DFT results

Task: estimate the r2SCAN+rVV10 result for tricarbonyl(cycloheptatriene)molybdenum adsorbed on a full inhibitor layer of ethanol (bound by EtOH → C2H5O* + ½ H2; 6.7 per nm²), less one molecule per cell, on clean TiN(100) surface (1.78 nm² cell) (remark: not checked against measurements).
Answer: molecular adsorption energy (negative if bound) -0.67 eV

Q: What does optB88-vdW//r2SCAN+rVV10 give for the reaction [C4H9S]* + SiH2(NEt2)2 → NEt2* + [C4H9S]SiH2(NEt2) (SiH2(NEt2)2 = bis(diethylamino)silane) at a full inhibitor layer of butanethiol (bound by BuSH → C4H9S* + ½ H2; 6.1 per nm²) on bare W(110) (1.48 nm² cell) (remark: not checked against measurements; from a constrained structure, not a true saddle)?
A: The ΔE‡ relative to the separated reactants is 8.96 eV and the ΔE‡ (from the adsorbed state) is 9.62 eV.

Q: What does transition-state theory on r2SCAN+rVV10 give for MoO2Cl2 adsorbed on a full inhibitor layer of butanethiol (bound by BuSH + OH* → C4H9S* + H2O; 5.7 per nm²), less one molecule per cell, on OH-terminated wz-CoO(0001), 5.7 bridge-bonded OH per nm², a model for cobalt's native oxide (1.40 nm² cell, gas at 10 Pa) (remark: not checked against measurements; it binds more strongly between the inhibitors; rates may be too high at low temperature; with estimated vibrations)?
A: The log10(θ) at adsorption-desorption equilibrium for the intact molecule, 400 °C, reactions ignored is -9.6.

Q: What does transition-state theory on HSE06-D3(BJ)//r2SCAN+rVV10 give for H2 adsorbed on amorphous Si3N4 with 4.3 NH2 and 4.3 NH per nm², carrying the product of N-H* + CoCp2 → N-Co(C5H5)* + CpH (1.16 nm² cell, gas at 10 Pa) (remark: not checked against measurements; a bond of the adsorbed molecule is much longer than in the gas; includes a rearrangement of the surface; one patch of a glass that a learned potential made; the precursor's own reaction is doubtful; the reference surface relaxed to a lower form; the slab has a lower form)?
A: The log10(θ) at adsorption-desorption equilibrium for the intact molecule, 250 °C, reactions ignored is -8.4.

Task: estimate the r2SCAN+rVV10 result for HfCl4 adsorbed on a full inhibitor layer of (tert-butyl)(dimethylamino)dimethylsilane (bound by SiMe2(tBu)(NMe2) + H* → SiC6H15* + C2H7N; 2.1 per nm²) on amorphous SiO₂ with 4.1×10¹⁴ OH/cm² (1.45 nm² cell) (remark: one patch of a glass that a learned potential made; the slab has a lower form).
Answer: closest Hf···O contact, Hf of the molecule to O of the surface 2.37 Å, h(Hf) of the precursor above the uppermost heavy atom of the unperturbed layer -1.5 Å and Bader charge of the adsorbate -0.04 e

Q: What does optB88-vdW//r2SCAN+rVV10 give for the reaction Hf(MeCp)2Me2 → HfC7H10* + C6H7* + CH3* (in which further bonds part too; Hf(MeCp)2Me2 = dimethylbis(methylcyclopentadienyl)hafnium) on bare Ru(0001) (1.57 nm² cell) (remark: not checked against measurements; other bonds change too)?
A: The reaction energy from the separated reactants to the adsorbed products, with the surface annealed is -3.51 eV.

Task: estimate the transition-state theory on r2SCAN+rVV10 result for tricarbonyl(trimethylenemethane)ruthenium adsorbed on a full inhibitor layer of aniline (bound by aniline → C6H6N* + ½ H2; 3.9 per nm²), less one molecule per cell, on clean Cu(100) (1.01 nm² cell, gas at 10 Pa) (remark: not checked against measurements; with estimated vibrations).
Answer: log10(θ) at adsorption-desorption equilibrium for the intact molecule, 250 °C, reactions ignored -8.1

Q: What does transition-state theory on optB88-vdW//r2SCAN+rVV10 give for bis(ethylcyclopentadienyl)ruthenium adsorbed on hydroxylated m-HfO₂(1̄11) (2.3 terminal OH/nm², 2.3 bridging OH/nm²) (1.31 nm² cell, gas at 10 Pa) (remark: not checked against measurements)?
A: The log10(θ) at adsorption-desorption equilibrium for the intact molecule, 250 °C, reactions ignored is -3.5.

Task: estimate the transition-state theory on r2SCAN+rVV10 result for the reaction Si-H* + Si3H8 → Si-SiH(SiH3)2* + H2 on H-covered Si₀.₅Ge₀.₅(100)-(2×1) in which both atoms of every dimer carry one H each (1.22 nm² cell, gas at 10 Pa) (remark: this method missed its lab check on sticking probabilities; one random arrangement of the alloy; with estimated vibrations).
Answer: lg(A/s⁻¹) for the forward reaction of the adsorbed reactant, T = 250 °C 13.0 and log10 of the rate constant from the adsorbed state in s⁻¹ at 250 °C -7.8

Q: What does transition-state theory on ωB97M-V//r2SCAN+rVV10 give for the reaction N-H* + Hf(MeCp)2Me(OMe) → N-Hf(MeCp)2Me* + MeOH (Hf(MeCp)2Me(OMe) = methoxo(methyl)bis(methylcyclopentadienyl)hafnium) on (NH₂ + H)/Si(100)-(2×1) (1 NH₂ and 1 H per dimer, all NH₂ on the same side of the row) (1.18 nm² cell, gas at 10 Pa) (remark: r2SCAN+rVV10 missed its lab check on sticking probabilities; a lower path may exist; crowded by its periodic images; with estimated vibrations)?
A: The log10 of the rate constant from the adsorbed state in s⁻¹ at 250 °C is 1.1.

Task: estimate the transition-state theory on r2SCAN+rVV10 result for the reaction [C4H7O]* + Hf(NMe2)4 → NMe2* + [C4H7O]Hf(NMe2)3* (Hf(NMe2)4 = tetrakis(dimethylamido)hafnium) at a full inhibitor layer of butanal (bound by butanal → C4H7O* + ½ H2; 6.1 per nm²) on clean Co(0001) (1.47 nm² cell, gas at 10 Pa) (remark: not checked against measurements; from a constrained structure, not a true saddle; the final products' energy is unknown; with estimated vibrations).
Answer: base-10 logarithm of the per-site net rate in s⁻¹ at 150 °C, assuming no competing reactions -80.8, base-10 logarithm of the per-site net rate in s⁻¹ at 250 °C, assuming no competing reactions -66.4 and base-10 logarithm of the per-site net rate in s⁻¹ at 350 °C, assuming no competing reactions -56.6

Q: What does r2SCAN+rVV10 give for the reaction Ru(chd)(CO)3 → Ru(chd)(CO)2* + CO* (Ru(chd)(CO)3 = tricarbonyl(1,3-cyclohexadiene)ruthenium) on disordered RuO2 layer on Ru(0001), with 3.8 OH per nm² (a model of ruthenium's native oxide) (1.57 nm² cell) (remark: not checked against measurements; one patch of a glass that a learned potential made)?
A: The ΔE_rxn (separated reactants → adsorbed products) is -0.97 eV.

Task: estimate the r2SCAN+rVV10 result for H2 adsorbed on N-MoOF₃* on AlN(0001) (surface Al terminated by 75% NH₂ and 25% NH₃), formed by reaction of MoOF₄ with N-H* and elimination of HF (1.00 nm² cell) (remark: not checked against measurements; the polar slab has an unscreened field; the precursor's own reaction is doubtful; the reference surface relaxed to a lower form).
Answer: molecular adsorption energy (negative if bound) -0.10 eV

Task: estimate the RPBE//r2SCAN+rVV10 result for WCl5 adsorbed on clean Mo(110) (1.12 nm² cell) (remark: not checked against measurements).
Answer: molecular adsorption energy (negative if bound) -3.54 eV

Task: estimate the r2SCAN+rVV10 result for the reaction O-H* + Ru(dmbd)(CO)3 → O-Ru(CO)3(dmbd·H)* (Ru(dmbd)(CO)3 = tricarbonyl(2,3-dimethylbutadiene)ruthenium) on amorphous InGaZnO₄ with 6.9×10¹⁴ OH/cm² (1.16 nm² cell) (remark: one patch of a glass that a learned potential made; the slab has a lower form).
Answer: length of the new H-C bond in the product 1.11 Å and length of the new Ru-O bond in the product 2.03 Å

Task: estimate the transition-state theory on rev-vdW-DF2//r2SCAN+rVV10 result for the reaction C2H3O2* + H2O → AcOH + OH* at a full inhibitor layer of acetic acid (bound by AcOH → C2H3O2* + ½ H2; 7.2 per nm²) on clean Pt(111) (1.67 nm² cell, gas at 10 Pa) (remark: r2SCAN+rVV10 missed its lab check on layers' densities and losses; a higher saddle may lie on the way; includes a rearrangement of the surface).
Answer: base-10 logarithm of the per-site net rate in s⁻¹ at 150 °C, assuming no competing reactions -2.6, base-10 logarithm of the per-site net rate in s⁻¹ at 250 °C, assuming no competing reactions -1.8, base-10 logarithm of the per-site net rate in s⁻¹ at 350 °C, assuming no competing reactions -1.4 and base-10 logarithm of the per-site net rate in s⁻¹ at 450 °C, assuming no competing reactions -1.1

Q: What does optB88-vdW//r2SCAN+rVV10 give for the reaction MoO2Cl2 → MoO2Cl* + Cl* on clean NiSi(010) facet (space group No. 62 in the Pnma setting, shortest lattice vector b) (1.13 nm² cell) (remark: r2SCAN+rVV10 missed its lab check on barriers; a higher saddle may lie on the way; its electronic state is in doubt; the path was followed in a higher electronic state; the saddle may be that of another motion; the slab has a lower form)?
A: The ΔE‡ relative to the separated reactants is -1.83 eV.

Q: What does rev-vdW-DF2//r2SCAN+rVV10 give for the reaction Hf(NMe2)4 → C8H23HfN4* + H* (by C-H scission; Hf(NMe2)4 = tetrakis(dimethylamido)hafnium) at a full inhibitor layer of aniline (bound by aniline → C6H6N* + ½ H2; 3.4 per nm²) on bare WC(0001), W-terminated (0.88 nm² cell) (remark: not checked against measurements; from a constrained structure, not a true saddle; the layer has a lower form)?
A: The ΔE‡ relative to the separated reactants is 1.37 eV and the change in transition-state energy on inhibition, inhibited minus uninhibited, most favourable site on each surface is 4.38 eV.

Task: estimate the transition-state theory on HSE06-D3(BJ)//r2SCAN+rVV10 result for trimethylindium adsorbed on a full inhibitor layer of (dimethylamino)trimethylsilane (bound by SiMe3(NMe2) + H* → SiC3H9* + C2H7N; 2.7 per nm²) on amorphous Al₂O₃ with 7.2×10¹⁴ OH/cm² (1.11 nm² cell) (remark: not checked against measurements; one patch of a glass that a learned potential made; the slab has a lower form; with estimated vibrations).
Answer: Arrhenius activation energy Ea,des for desorption of the intact molecule, T = 250 °C 0.65 eV, base-10 logarithm of the rate constant for desorption of the intact molecule in s⁻¹ at 150 °C 8.5, base-10 logarithm of the rate constant for desorption of the intact molecule in s⁻¹ at 250 °C 10.0 and base-10 logarithm of the rate constant for desorption of the intact molecule in s⁻¹ at 350 °C 11.0

Q: What does r2SCAN+rVV10 give for the reaction O-H* + MoO2Cl2 → O-MoOCl2(OH)* on hydroxylated (0001) surface of hexagonal La₂O₃ with 10.0 OH groups per nm² (1.20 nm² cell) (remark: other bonds change too; the saddle may be that of another motion; the slab has a lower form; the surface has many forms, and lower ones may exist)?
A: The dTS(H–O) of the bond formed in the reaction is 0.97 Å, the dTS(Mo–O) of the bond formed in the reaction is 1.80 Å, the dTS(O–H) of the bond cleaved in the reaction is 2.61 Å and the lower limit of the transition-state imaginary frequency is 67 cm^-1.

Q: What does optB88-vdW//r2SCAN+rVV10 give for the reaction C4H10O3P* + H2 → BuPO3H2 + H* at a full inhibitor layer of butylphosphonic acid (bound by BuPO3H2 + OH* → PC4H10O3* + H2O; 3.4 per nm²) on OH-terminated a-MoO₃ (4.1 OH/nm²) as a model for molybdenum native oxide (1.46 nm² cell) (remark: r2SCAN+rVV10 missed its lab check on layers' densities and losses; from a constrained structure, not a true saddle; one patch of a glass that a learned potential made; the reference surface relaxed to a lower form)?
A: The ΔE‡ (from the adsorbed state) is 1.42 eV and the ΔE‡ relative to the separated reactants is 1.31 eV.

Q: What does transition-state theory on r2SCAN+rVV10 (no better than guessing on published processes) give for the initial uptake of (tert-butyl)phosphine with no inhibitor on Ge(100)-(2×1), with one H on each dimer atom versus amorphous SiO2 with 4.1 OH per nm² (precursor at 10 Pa) (remark: this method missed its lab check on sticking probabilities; first steps on ideal surfaces, not a film's selectivity; one patch of a glass that a learned potential made; the limits are for a further step that takes 1 s or no time; the slab has a lower form; this approach missed its lab check on selectivity; uptake on SiO2 may be too low)?
A: The lower bound for the base-10 logarithm of the ratio of uptake rates on H-passivated Ge versus SiO₂ at 400 °C is 3.3, the lower bound for the base-10 logarithm of the ratio of uptake rates on H-passivated Ge versus SiO₂ at 500 °C is 2.6, the lower bound for the base-10 logarithm of the ratio of uptake rates on H-passivated Ge versus SiO₂ at 600 °C is 2.4, the upper limit of log10 selectivity (ratio of uptake rates) for H-terminated Ge over SiO₂ at 400 °C is 10.3, the upper limit of log10 selectivity (ratio of uptake rates) for H-terminated Ge over SiO₂ at 500 °C is 9.1 and the upper limit of log10 selectivity (ratio of uptake rates) for H-terminated Ge over SiO₂ at 600 °C is 8.2.

Q: What does transition-state theory on rev-vdW-DF2//r2SCAN+rVV10 give for the reaction Hf(NMe2)4 → Hf(NMe2)3* + NMe2* (Hf(NMe2)4 = tetrakis(dimethylamido)hafnium) at a full inhibitor layer of butanethiol (bound by BuSH → C4H9S* + ½ H2; 6.5 per nm²), less one molecule per cell, on bare NiAl(110) (0.92 nm² cell, gas at 10 Pa) (remark: not checked against measurements; a lower path may exist; a product has no bond to the surface, and might desorb; a surface atom is drawn up, over an unknown barrier; an inhibitor lifts off the surface, over an unknown barrier; an unconfirmed saddle; includes a rearrangement of the surface; the inhibitors move aside, over an unknown barrier; the product can fall back, so it assumes a further step that takes 1 s; the reference layer relaxed to a lower form; with estimated vibrations)?
A: The base-10 logarithm of the per-site net rate in s⁻¹ at 150 °C, assuming no competing reactions is -37.5, the base-10 logarithm of the per-site net rate in s⁻¹ at 250 °C, assuming no competing reactions is -34.1 and the base-10 logarithm of the per-site net rate in s⁻¹ at 350 °C, assuming no competing reactions is -31.8.